Mg₂Sc₆CO (space group Fm-3m), neutral V_{O} center, 40-atom cell, from the pure elements by optB88-vdW (remark: doubtful: it includes the strain energy of another functional's geometry) -> formation energy 7.0 eV
Rh₂CoAl₃ (space group P4/mmm), neutral V_{Co} center, 24-atom cell by DFT-r2SCAN -> density of states within about 0.4 eV of the Fermi level 0.273 states/eV per atom, spin polarisation near the Fermi level 7.02 %, net spin moment of the cell 1.506 μB, largest spin moment on one atom 0.832 μB
Be₂Hg₂STe₃ (space group Pmm2), substitutional vanadium impurity at the Be site (next to 4 Te), 1 in 8 by DFT-PBEsol -> net spin moment of the cell 2.926 μB, largest spin moment on one atom 2.381 μB
Ba₂NiGe (space group R3m), neutral V_{Ni} center, 28-atom cell by optPBE-vdW -> density of states within about 0.4 eV of the Fermi level 0.882 states/eV per atom
TaPt₂ (space group Pnma), (001) facet, 8.5 Å film by SevenNet-0 (machine-learned potential) -> surface energy 1.5 J/m2
ZrPdNiSn (space group F-43m), (110) facet, 9.1 Å film by vdW-DF3-opt2 -> density of states within about 0.2 eV of the Fermi level 0.720 states/eV per atom
InGaAl2O6 (space group C2/c) by rev-vdW-DF2 (remark: doubtful: it includes the strain energy of another functional's geometry) -> formation energy -2.5 eV/atom
In₃Al₂P₄Sb (space group R3m) by DFT-r2SCAN -> hole mass (harmonic mean over directions) 0.267 m_e